First-principles data

[DFT-r2SCAN] ScIrZn2 in I4/mmm: bulk resistivity × MFP, basal plane = 11.04 10⁻¹⁶ Ω m², bulk resistivity × MFP, c direction = 17.64 10⁻¹⁶ Ω m²
[DFT-r2SCAN] 4H hexagonal elemental silver, +2% biaxial strain in the (0001) plane: calculated E_gap = 0.00 eV [measured: unstrained Ag (phase not stated): band gap 0 eV (a metal, no gap)]